First-principles data

Formula & Symmetry & System & Method & Surface energy per unit area [J/m^2] \\
\hline
orthorhombic Nd₂Ni₂In & Immm & (013) facet, spin-restricted & r2SCAN & 1.17 \\
cubic NbWRe₂ & Fm3̄m & (110) facet & r2SCAN & 2.96 \\